Simulation summary

PBEsol ΔSCF on r²SCAN+rVV10 geometries gives a Zr atom (in C6H18N3Zr; bonded to 3 N, and to 2 O of the surface) of the adsorbed product of the step O-H* + Zr(NMe2)4 → O-Zr(NMe2)3* + HNMe2 on hydroxylated hexagonal (wurtzite) ZnO(10-10) with terminal OH at 3.0, bridging OH at 3.0 and H2O at 3.0 per nm² (adsorbed at a surface density of 0.75 × 10¹⁴ per cm²) (remark: not checked against measurements; the product may have lower forms; less sure for a transition metal in a compound) a core-level Zr 3d5/2 binding-energy shift relative to Zr bonded to 4 N in gaseous Zr(NMe2)4 of -0.22 eV.